Simulation summary

formula, symmetry, system, method, result
WRu3Al2, -, "thin film exposing the (110) face, about 8 Å thick ({110} on the underlying cubic axes)", PBEsol, lattice constant a 4.243 Å; lattice constant b 9.113 Å; mean distance to the nearest neighbour 2.547 Å; height between the outermost atoms 6.502 Å
KNaTl2O2, Cm, "(010) surface, 7.1 Å film", r2SCAN+D3(BJ)-ATM, surface energy 0.38 J/m²